Sn₆Mn₆Sc [P6/mmm, no. 191] by r²SCAN -> theoretical density 7.39 g/cm3, formation energy ΔE_cp relative to the most competing phases 4 meV per atom, crystal binding energy relative to isolated atoms 3.44 eV atom⁻¹, N(E_F) 0.55 per eV per atom
TlAu₂Sc₂ [P4/mbm, no. 127] by r2SCAN+rVV10 -> theoretical density 11.29 g/cm3, formation energy ΔE_cp relative to the most competing phases -25 meV per atom, crystal binding energy relative to isolated atoms 4.39 eV atom⁻¹, N(E_F) 0.43 per eV per atom
Ni₂NaSe₂ [P-3m1, no. 164] by r²SCAN -> theoretical density 5.43 g/cm3, formation energy ΔE_cp relative to the most competing phases 52 meV per atom, crystal binding energy relative to isolated atoms 3.63 eV atom⁻¹, N(E_F) 0.46 per eV per atom
LaPd2Ga2 [P4/nmm] by r²SCAN -> theoretical density 8.31 g/cm3, formation energy ΔE_cp relative to the most competing phases -13 meV per atom, crystal binding energy relative to isolated atoms 4.43 eV atom⁻¹, N(E_F) 0.65 per eV per atom
beta-Cs₃Sb₂Cl₉ by r2SCAN+rVV10 -> theoretical density 3.60 g/cm3, formation energy ΔE_cp relative to the most competing phases -18 meV per atom, crystal binding energy relative to isolated atoms 3.13 eV atom⁻¹
Ba5Ru2O9(O2) [C2/c] by r²SCAN -> theoretical density 6.34 g/cm3, formation energy ΔE_cp relative to the most competing phases -27 meV per atom, crystal binding energy relative to isolated atoms 5.27 eV atom⁻¹
6H-Ir₂Ba₃LiO₉ by r²SCAN -> theoretical density 7.58 g/cm3, formation energy ΔE_cp relative to the most competing phases -28 meV per atom, crystal binding energy relative to isolated atoms 5.17 eV atom⁻¹
AlNbZr₂B₈ [P6/mmm, no. 191] by r²SCAN -> theoretical density 5.62 g/cm3, formation energy ΔE_cp relative to the most competing phases 47 meV per atom, crystal binding energy relative to isolated atoms 6.60 eV atom⁻¹, N(E_F) 0.20 per eV per atom